DFT results

Y2O3 (yttrium sesquioxide) (No. 167) by r²SCAN → formation energy -3.84 eV/atom; vs experiment: Y2O3 (Ia-3): formation enthalpy -1905.3 kJ/mol (298 K)
HfZrO4 (hafnium zirconate) (No. 7) by DFT-LDA (remark: doubtful: it includes the strain energy of another functional's geometry) → formation energy -3.94 eV/atom
MgZnBr4 (No. 10) by PBE+D3 (remark: doubtful: it includes the strain energy of another functional's geometry) → formation energy -1.34 eV/atom
monoclinic gallium sesquiselenide by GGA-PBE (remark: doubtful: it includes the strain energy of another functional's geometry) → formation energy -0.57 eV/atom; vs experiment: Ga2Se3 (phase not stated): formation enthalpy -406 kJ/mol (298 K, emf cell)
Ta6SnSb (No. 200) by GGA-PBEsol → formation energy -0.13 eV/atom
CdMg2ZnS3Se (No. 8) by WC → formation energy -1.09 eV/atom
BiInSe3 (C2/m) by optB88-vdW (remark: doubtful: it includes the strain energy of another functional's geometry) → formation energy -0.43 eV/atom
InSbSeTe2 (No. 6) by PET-MAD-S 1.6+D3(BJ) (machine-learned potential) → formation energy -0.35 eV/atom
GaN (gallium mononitride) by GGA-PBE (remark: doubtful: it includes the strain energy of another functional's geometry) → formation energy -0.44 eV/atom; vs experiment: formation enthalpy -37.7 kcal/mol (standard heat of formation extracted from N2 equilibrium pressure curve, equilibrium N2 pressure)
HfSiC2 (No. 160) by MACE-MPA-0+D3(BJ) (machine-learned potential) → formation energy 0.08 eV/atom
Sn2PbSeTe2 (No. 156) by RPBE (remark: doubtful: it includes the strain energy of another functional's geometry) → formation energy -0.31 eV/atom
Sb2Se3 (diantimony triselenide) (No. 62) by BLYP+D3 → formation energy -0.28 eV/atom; vs experiment: formation enthalpy -127.7 kJ/mol (298 K)